Calculated properties

PBE0 run on β-Si3N4, phosphorus–oxygen complex (P_Si–O_N) (remark: the host may rearrange around O_N(-1)) finished: binding energy E_b (positive means attraction) for (O_N-P_Si)⁰ formed from O_N⁻ + P_Si⁺ = 3.01 eV, binding energy E_b (positive means attraction) for (O_N-P_Si)²⁻ formed from O_N⁻ + P_Si⁻ = 1.99 eV
r2SCAN+U run on fresnoite-type Ba2VSi2O8, neutral barium-site vacancy, Ba-rich conditions finished: E_form = 7.36 eV
r2SCAN+rVV10 run on triclinic C12H8Hg2I4N6 (P-1), (11-1) face, terminated by H (out of CH3) over CH2 (out of CH3) and 2 C finished: direction-averaged surface stress (tensile positive) = 0.1 N/m
r2SCAN with HSE06 band edges run on orthorhombic YWB4 (Pbam), yttrium-site vacancy, Δμ at the growth limit of lowest defect ΔH_f (remark: further charges may be stable) finished: formation energy at the VBM for charge state -2 = 4.52 eV, formation energy at the VBM for charge state -3 = 5.01 eV
r2SCAN with HSE06 band edges run on SrIn2O4 (Pnma), Sr vacancy (remark: further charges may be stable) finished: ZPL position for electron capture by a center of charge -1 = 2.28 eV, reorganization energy for electron capture by the q = -1 defect = 0.94 eV, mean phonon energy E_ph for capture of an electron by the -1 charge state = 48 meV, lower limit on the Huang–Rhys factor for electron capture by a center of charge -1 = 19.8, classical electron capture barrier for charge state -1 = 0.47 eV, peak emission energy E_em for electron capture at charge -1 (if radiative) = 1.34 eV
HSE06 run on YCuSe2 (C2/m), Cu vacancy finished: transition level ε(0/−) measured from the VBM = 0.04 eV, transition level ε(0/−) measured down from the CBM = 1.93 eV
r2SCAN with HSE06 band edges run on monoclinic Ca5Si2N6 (C2/m), iron replacing calcium, most favourable growth environment for this defect, position 4i, (x, y, z) = (0.09, 0, 0.71) finished: formation energy (E_F = E_g/2) = 1.55 eV
r2SCAN with HSE06 band edges run on inverse spinel MgGa2O4 (Imma), hydrogen in an interstitial position, Δμ at the growth limit of lowest defect ΔH_f finished: formation energy at the VBM for charge state +1 = -1.63 eV, formation energy at the VBM for charge state -1 = 6.67 eV
r2SCAN run on hexagonal RbMg(CO3)F (P-62m), (0001) face, terminated by RbF over MgCO3, from the bulk band edges finished: conduction band minimum below the vacuum level = -0.82 eV
r2SCAN with HSE06 band edges run on monoclinic RbC4N5 (P21/c), carbon-site vacancy, 4e (0.45, 0.74, 0.65), μ_i from equilibrium with the host's decomposition phases finished: formation energy at the VBM for charge state +1 = 0.80 eV, formation energy at the VBM for charge state 0 = 1.75 eV, formation energy at the VBM for charge state -1 = 5.79 eV, formation energy at the VBM for charge state -2 = 11.70 eV
r2SCAN with HSE06 band edges run on triclinic SrSi7P10 (P1), interstitial silicon, Δμ at the growth limit of lowest defect ΔH_f (remark: further charges may be stable) finished: formation energy at the VBM for charge state +3 = -0.61 eV, formation energy at the VBM for charge state +2 = -0.95 eV, formation energy at the VBM for charge state +1 = 0.34 eV, formation energy at the VBM for charge state 0 = 1.68 eV
r2SCAN run on rhombohedral YScO3 (R-3), (0001) face, terminated by Sc over 3 O finished: depth of empty surface states below the conduction band minimum = 1.70 eV, direction-averaged surface stress (tensile positive) = -2.6 N/m